Compound	Space group	System	experimental value	Method	Result
Cs2MnF2Cl4	I4/mmm	-	-	MACE-MPA-0 (machine-learned potential)	cell volume per atom 30.8 A^3/atom
Hf4N3	C2/m	-	-	HSE06	electronic density of states near the Fermi level (within about 0.2 eV) 0.295 states/eV per atom; G_VRH 132.8 GPa; E_Hill 335.0 GPa; ν_H 0.261; polycrystalline P-wave velocity 5.499 km s⁻¹; polycrystalline shear wave velocity 3.127 km s⁻¹
Rb2UO4	I4/mmm	-	formation enthalpy = -1922.7 kJ/mol (298.15 K, solution calorimetry)	r²SCAN	enthalpy of formation -2.84 eV atom⁻¹
Ba2SrZr3O9	Pm	cell parameters taken from Ba2SrTi3O9	-	PBEsol	directionally averaged hole effective mass (harmonic mean) 0.747 m_e